Relaxed structures from a DFT study of one Y atom on free-standing monolayer InSe with one Se vacancy in the upper face

They can include metastable forms and reference structures, such as a clean host or a free molecule. Learned potentials proposed many of the starting structures, and made any amorphous part.

A slab (In32Se31Y, net moment 1 μB), relaxed in r2SCAN+rVV10:
64
Lattice="16.0297 0 0 -8.0149 13.8821 0 0 0 19" pbc="T T F"
Se 0.164 13.791 6.546
Se 6.111 3.62 6.613
Se 2.116 3.544 6.71
Se 4.182 0.02 6.819
Se -1.959 3.392 6.771
Se 10.103 3.443 6.825
Se -3.983 6.964 6.837
Se -0.009 6.976 6.791
Se 4.062 7.05 6.791
Se 8.063 7.059 6.808
Se 4.06 13.804 6.786
Se -2.095 10.449 6.938
Se 2.013 10.417 6.89
Se -6.048 10.537 6.969
Se 6.063 10.53 6.955
In 6.336 1.271 7.822
In 10.041 1.066 8.013
In 0.039 4.61 7.955
In 4.126 4.71 7.984
In 8.094 4.702 7.993
In 12.123 4.628 8.059
In -1.99 8.107 8.146
In 2.008 8.083 8.094
In 6.049 8.172 8.128
In 10.07 8.156 8.132
In -0.019 11.623 8.063
Se 0.074 0.199 8.246
In 2.432 1.404 8.198
In 4.004 11.584 8.209
In -4.043 11.679 8.256
In 13.605 1.338 8.44
In 8.022 11.288 8.622
In 6.324 1.427 10.588
In 0.073 4.642 10.739
In 9.902 1.06 10.822
In 3.62 1.353 10.771
In 12.238 4.446 10.848
In 4.168 4.726 10.791
In 8.172 4.708 10.772
In 1.95 8.035 10.872
In 10.03 8.013 10.918
In -2.057 8.091 10.934
In 6.031 8.135 10.926
In -0.176 11.604 10.852
Y 0.531 1.036 10.975
In 3.834 11.445 11.016
In -4.381 11.524 11.058
In 13.656 0.561 11.218
In 7.843 11.74 11.428
Se 2.113 3.409 11.969
Se 10.115 3.405 12.03
Se -1.71 3.199 12.082
Se 6.2 3.613 12.08
Se 12.056 6.769 12.148
Se -0.034 6.852 12.148
Se 7.838 0.02 12.157
Se 3.986 6.943 12.156
Se 8.017 6.912 12.174
Se 1.755 10.322 12.155
Se -2.173 10.464 12.154
Se 9.887 10.149 12.393
Se 5.789 10.308 12.382
Se -5.484 13.575 12.414
Se 3.533 13.674 12.454

A slab (In32Se31Y, net moment 1 μB), relaxed in r2SCAN+rVV10:
64
Lattice="16.0297 0 0 -8.0149 13.8821 0 0 0 19" pbc="T T F"
Y -6.304 12.459 6.202
Se -5.471 9.933 6.603
Se -0.093 0.428 6.851
Se 2.03 3.657 7.056
Se -4.089 13.747 7.124
Se 5.996 3.45 7.165
Se 10.037 3.435 7.221
Se 7.992 6.914 7.212
Se 0.054 6.957 7.174
Se 4.09 7.058 7.231
Se -1.859 10.379 7.161
Se 2.125 10.454 7.25
Se 0.003 13.874 7.2
Se 14.03 3.438 7.309
Se 12.08 6.801 7.268
Se 4.037 13.879 7.322
Se 6.249 10.567 7.373
In 1.949 1.389 8.437
In 4.015 4.703 8.425
In 10.05 8.036 8.411
In -3.983 11.301 8.406
In 10.017 1.145 8.537
In 6.055 1.173 8.472
In 8.025 4.586 8.468
In 0.024 4.664 8.487
In -1.949 8.064 8.457
In 2.029 8.13 8.494
In 6.088 8.204 8.54
In 0.08 11.557 8.494
In 12.031 4.537 8.585
In 4.122 11.571 8.61
In 14.042 1.147 8.671
In 8.297 11.789 8.751
In 3.96 4.627 11.206
In -2.041 8.108 11.237
In 9.933 8.189 11.228
In -4.2 11.526 11.191
In 5.865 1.123 11.261
In 10.04 1.13 11.329
In 1.528 1.204 11.269
In -0.028 4.644 11.289
In 8.017 4.582 11.255
In 1.948 8.11 11.283
In 5.976 8.136 11.323
In -0.072 11.567 11.268
In 12.035 4.515 11.354
In 3.963 11.541 11.405
In 14.545 0.819 11.457
In 7.615 11.839 11.505
Se 3.728 0.009 12.324
Se 11.952 6.954 12.447
Se 7.915 0.007 12.511
Se 14.087 3.344 12.536
Se 5.959 3.45 12.478
Se 1.997 3.513 12.54
Se 3.962 6.919 12.516
Se 8.006 6.914 12.497
Se -2.145 10.448 12.469
Se 9.817 10.503 12.508
Se 12.096 0.017 12.552
Se 9.975 3.439 12.611
Se -0.064 6.967 12.555
Se 1.889 10.408 12.59
Se 5.846 10.312 12.798

A slab (In32Se31Y, net moment 1 μB), relaxed in r2SCAN+rVV10:
64
Lattice="16.0297 0 0 -8.0149 13.8821 0 0 0 19" pbc="T T F"
Se 2.002 3.558 6.742
Se -1.964 3.705 6.727
Se -5.914 10.324 6.673
Se 5.946 10.39 6.744
Se 3.833 13.749 6.726
Se -3.873 13.861 6.673
Se 8.058 0.013 6.83
Se -3.986 6.915 6.83
Se 3.971 6.975 6.789
Se 6.007 3.48 6.863
Se 10.06 3.459 6.913
Se 0.008 6.956 6.912
Se 8.015 6.959 6.863
Se -2.005 10.425 6.874
Se 2.005 10.416 6.913
Y 13.965 1.203 7.726
Se -7.732 13.732 7.741
In 6.054 1.129 8.093
In 8.016 4.639 8.12
In 3.99 4.69 8.084
In -2.023 8.11 8.137
In 5.959 8.102 8.084
In 10.075 8.094 8.093
In -4.06 11.611 8.055
In -0.01 11.598 8.137
In 10.021 1.143 8.188
In 2.538 1.409 8.21
In 0.06 4.633 8.173
In 12.047 4.65 8.188
In 2.009 8.107 8.163
In 8.076 10.999 8.21
In 4.042 11.533 8.174
In 15.811 0.139 10.498
In 13.366 1.549 10.716
In 5.956 1.161 10.888
In 3.977 4.707 10.881
In 7.99 4.654 10.893
In -2.064 8.146 10.916
In 1.982 8.122 10.941
In 5.938 8.105 10.881
In 9.998 8.161 10.888
In -0.061 11.615 10.916
In -4.136 11.655 10.866
In 9.924 1.138 10.981
In 2.137 1.435 10.987
In -0.037 4.627 10.983
In 12.002 4.735 10.981
In 7.855 11.333 10.988
In 4 11.62 10.983
Se 5.97 3.496 12.129
Se 7.982 6.982 12.129
Se -2.108 10.484 12.131
Se 3.987 0.036 12.239
Se 7.919 0.017 12.244
Se 9.987 3.501 12.177
Se -4.059 7.032 12.244
Se -0.056 6.991 12.182
Se 3.979 6.971 12.22
Se 9.99 10.428 12.241
Se 1.944 10.453 12.181
Se 11.922 0.021 12.32
Se 13.97 3.563 12.319
Se 2.032 3.669 12.327
Se 5.866 10.308 12.326

A slab (In32Se31Y, net moment 1 μB), relaxed in r2SCAN+rVV10:
64
Lattice="16.0297 0 0 -8.0149 13.8821 0 0 0 19" pbc="T T F"
Y -0.379 2.19 6.201
Se -2.148 4.177 6.602
Se -7.686 13.585 6.846
Se 1.846 3.469 7.121
Se -3.833 13.812 7.051
Se 8.159 0.016 7.229
Se 5.984 3.469 7.161
Se 9.984 3.466 7.206
Se 4 6.949 7.195
Se 7.994 6.976 7.217
Se 0.043 7.086 7.157
Se -1.964 10.451 7.17
Se 2.101 10.499 7.244
Se 11.929 7.063 7.263
Se 6.023 10.438 7.316
Se 9.993 10.43 7.306
Se 12.279 0.131 7.373
In 2.175 0.995 8.432
In 6.079 1.127 8.42
In 11.984 4.689 8.407
In -0.217 4.786 8.401
In 10.151 1.174 8.537
In 4.042 4.66 8.469
In 7.983 4.657 8.463
In 6 8.103 8.532
In -2.008 8.164 8.453
In 2.033 8.176 8.488
In -3.965 11.572 8.483
In 0.041 11.575 8.489
In 9.945 8.15 8.582
In 4.069 11.667 8.604
In 8.013 11.588 8.668
In 14.365 1.293 8.753
In 5.985 1.119 11.202
In -0.136 4.485 11.187
In 12.056 4.51 11.223
In -2.015 8.063 11.234
In 1.807 0.726 11.264
In 10.036 1.111 11.32
In 3.902 4.52 11.258
In 7.974 4.654 11.251
In 1.966 8.039 11.262
In 5.997 8.132 11.324
In -4.008 11.539 11.285
In -0.018 11.518 11.278
In 9.927 8.168 11.352
In 3.961 11.549 11.4
In 14.06 0.67 11.507
In 7.984 12.187 11.456
Se 1.869 3.229 12.321
Se 11.997 6.876 12.444
Se 14.001 3.25 12.502
Se 5.964 3.438 12.474
Se 9.989 3.48 12.494
Se -0.04 6.804 12.464
Se 3.963 6.855 12.507
Se 6.062 10.469 12.546
Se 9.94 10.53 12.535
Se -3.974 13.857 12.537
Se -0.042 13.856 12.51
Se 7.964 6.922 12.606
Se -2.014 10.347 12.55
Se 1.943 10.317 12.584
Se 3.835 13.79 12.799

A slab (In32Se31Y, net moment 1 μB), relaxed in r2SCAN+rVV10:
64
Lattice="16.0297 0 0 -8.0149 13.8821 0 0 0 19" pbc="T T F"
Y 5.921 13.1 6.203
Se 3.317 13.642 6.597
Se -7.606 13.74 6.861
Se -5.867 10.286 7.056
Se 5.935 10.538 7.127
Se 5.967 3.462 7.22
Se 10.004 3.494 7.208
Se -0.027 6.805 7.248
Se 12.079 6.802 7.23
Se 3.995 6.932 7.198
Se 8.001 6.954 7.164
Se -2.02 10.347 7.172
Se 1.899 10.292 7.158
Se 3.973 0.002 7.307
Se 7.859 0.009 7.265
Se 1.983 3.435 7.321
Se 14.039 3.179 7.371
In 9.945 1.149 8.404
In 10.077 8.044 8.425
In 8.241 11.489 8.443
In 3.759 11.67 8.404
In 12.072 4.498 8.538
In 3.994 4.625 8.536
In 7.971 4.629 8.465
In -1.991 8.05 8.492
In 1.95 8.024 8.492
In 5.999 8.04 8.473
In -3.99 11.52 8.486
In -0.06 11.528 8.454
In 5.925 1.184 8.583
In -0.058 4.516 8.607
In 14.076 0.791 8.746
In 1.987 1.139 8.676
In 10.14 1.177 11.222
In 10.038 8.129 11.206
In 0.025 11.586 11.234
In 4.066 11.746 11.19
In 3.97 4.613 11.328
In 7.971 4.638 11.253
In 12.07 4.628 11.321
In -1.969 8.13 11.281
In 2.036 8.151 11.266
In 6.052 8.231 11.262
In -3.983 11.575 11.288
In 8.291 11.942 11.274
In 5.904 1.192 11.353
In -0.006 4.668 11.403
In 1.452 0.866 11.462
In 14.466 1.362 11.5
Se 6.153 10.636 12.327
Se 8.06 0.046 12.442
Se 3.867 0 12.539
Se 12.204 0.123 12.501
Se 9.997 3.481 12.494
Se -4.005 6.981 12.514
Se 4.06 7.013 12.511
Se 8.02 6.986 12.478
Se -5.97 10.384 12.543
Se 2.103 10.506 12.466
Se 1.979 3.389 12.552
Se 6.003 3.514 12.609
Se 0.051 7.031 12.587
Se -1.952 10.445 12.553
Se -2.011 3.654 12.797
